crystal & symmetry & method & volume [Å³ per atom] \\
\hline
HfMg6O8 & Fm-3m, cubic & MACE-MPA-0 (machine-learned potential) & 10.8 \\